{"compound": "AuAl", "space_group": "P21/m", "system": "beta = 92°", "method": "r²SCAN + defect scattering theory", "remark": "not checked against measurements; this defect holds the excess only below a site fraction of about 3e-05 at 400 °C", "ρ0 per at.% excess Al (dilute limit, Au vacancy on the 2e Au site, nearest Al neighbor at 2.59 Å) [μΩ cm]": 16.4}
{"compound": "vacancy-compensated Ga-doped Pca2₁ Hf0.5Zr0.5O2, Ga on 6.25% of cation sites and vacancies on 1.56% of O sites", "system": "+3% biaxial strain relative to the polar phase's (001) plane, lowest-energy orientation for this phase, one Hf15Zr15Ga2O63 SQS cell", "method": "DFT (r2SCAN)", "remark": "not checked against measurements", "ΔE relative to the m-phase film [meV per formula unit]": 81.8}
{"compound": "Si3Ge (P-4m2) with In on 6.25% of the Ge sites (7.5×10²⁰ cm⁻³)", "system": "ordered alloy, periodic array of neutral dopants, at the undoped r2SCAN lattice, no spin-orbit coupling", "method": "TASK on r²SCAN geometries", "remark": "not checked against measurements", "energy of the conduction valley at 0.33 of the way from Γ to Z relative to the band edge (undoped host) [eV]": 0.254, "change on doping in the energy of the conduction valley at 0.33 of the way from Γ to Z relative to the band edge [eV]": -0.007}
{"compound": "RhGa3", "space_group": "Cmcm", "system": "r2SCAN structure, axes a < c < b", "method": "r²SCAN + SOC", "areal ballistic conductance for transport normal to the (001) plane [×10¹⁵ S/m²]": 0.491, "areal ballistic conductance for transport normal to the (100) plane [×10¹⁵ S/m²]": 0.372, "areal ballistic conductance for transport normal to the (010) plane [×10¹⁵ S/m²]": 0.495, "areal ballistic conductance for transport normal to the (110) plane [×10¹⁵ S/m²]": 0.409, "areal ballistic conductance for transport normal to the (101) plane [×10¹⁵ S/m²]": 0.402, "areal ballistic conductance for transport normal to the (011) plane [×10¹⁵ S/m²]": 0.476}
{"compound": "clean Ge(001)-2x1", "system": "reaction H2O(g) → OH* + H* (dissociative adsorption) at neighbouring atoms of two dimers in one row (bare Ge and bare Ge), surface supercell of 2.56 nm²", "method": "RPBE//r²SCAN+rVV10", "remark": "not checked against measurements", "adsorption energy before reaction (negative if bound) [eV]": -0.19, "overall reaction energy, from the separated reactants to the product [eV]": -0.43}
{"compound": "HfO2 in the tetragonal P42/nmc phase with 6.25% cerium substitution on the cation sublattice", "system": "+2% biaxial strain relative to the polar phase's (111) plane, lowest-energy orientation for this phase, one Hf30Ce2O64 SQS cell", "method": "r²SCAN+rVV10", "remark": "this method missed its lab check; the tetragonal cell is distorted, and is tetragonal only on average", "εr^S (static, mean)": 25.1, "static permittivity normal to the film at fixed strain, with its fourfold axis at about 55° to the film's normal": 24.1, "smallest eigenvalue of the static εr tensor at zero strain change": 19.0, "intermediate principal static dielectric constant at constant strain": 27.3, "largest principal static dielectric constant at fixed strain": 29.1}
{"compound": "[Ag(H2O)5]⁺(aq) + C6H5N3(aq) ⇌ [Ag(C6H5N3)(H2O)3]⁺(aq) + 2 H2O", "system": "ligand, in any protonation state: benzotriazole", "method": "ωB97M-V/C-PCM//B3LYP-D4 with no outer waters", "remark": "the same calculation in ωB97M-V/SMD missed its lab check; a structure keeps a stray imaginary mode", "log10 of the complex formation constant at 25 °C": -2.1}
{"compound": "a-InGaZnO4 at a low density of 4.75 g/cm³", "system": "metal atom (of those within 4 Å) whose 1s level changes most at an O vacancy (charge +2)", "method": "LAK ΔSCF on r²SCAN geometries", "remark": "not checked against measurements; a learned potential made the glass; without the cell's charged background, about 0.2 eV higher per unit of positive charge; some sites include a lasting rearrangement of the glass", "Ga 2p binding energy minus its mean value in the defect-free film (averaged over 8 Ga sites) [eV]": 0.45, "Ga 2p BE shift vs. the defect-free film's Ga mean (lowest of 8 Ga sites) [eV]": -0.48, "Ga 2p core-level binding energy shift relative to the Ga average in the defect-free film (maximum over 8 sites where the atom is Ga) [eV]": 1.01, "Zn 2p binding energy minus its mean value in the defect-free film (averaged over 10 Zn sites) [eV]": 0.73, "Zn 2p BE shift vs. the defect-free film's Zn mean (lowest of 10 Zn sites) [eV]": -0.06, "Zn 2p core-level binding energy shift relative to the Zn average in the defect-free film (maximum over 10 sites where the atom is Zn) [eV]": 1.61}
{"compound": "interstitial O in amorphous In-Ga-Zn oxide (In:Ga:Zn = 1:1:2)", "system": "mean over sites, Fermi level at the conduction band minimum, against ½O2", "method": "HSE06 (relaxed in HSE06)", "remark": "a learned potential made the glass; not checked against measurements, and a related check on crystals missed", "ΔEf (charge 0) [eV]": 0.91, "ΔEf (charge -1) [eV]": 0.30, "ΔEf (charge -2) [eV]": -1.15}
{"compound": "amorphous indium gallium zinc oxide with an atomic ratio of In:Ga:Zn = 1:1:4", "system": "In atom (bonded to 5 O; 3.64 Å from the defect) at an O vacancy (charge +2; the missing O was bonded to 1 Ga and 3 Zn; nearest metals Zn at 1.8 Å, Zn at 2.3 Å, Zn at 2.3 Å, Ga at 2.3 Å and Ga at 3.2 Å)", "method": "DFT (r2SCAN)", "remark": "such values missed their lab check, which had only other elements; a learned potential made the glass; includes a lasting rearrangement of the glass", "¹¹⁵In NQCC (C_Q) [MHz]": 202, "η (EFG)": 0.82}
{"compound": "gaseous SiH2(iPr)", "system": "name: dihydrido(isopropyl)silicon", "method": "B2GP-PLYP-D3(BJ)//ωB97X-D3(BJ)", "electron affinity (adiabatic) [eV]": 1.13}
{"compound": "gaseous SiH3Ph", "method": "PBE0-D3(BJ)", "d_Si-H (central atom-ligand bond) [angstrom]": 1.487, "d_Si-C (central atom-ligand bond) [angstrom]": 1.867, "IAO charge on the central Si [e]": 0.63, "net Bader charge on the Si center [e]": 2.73}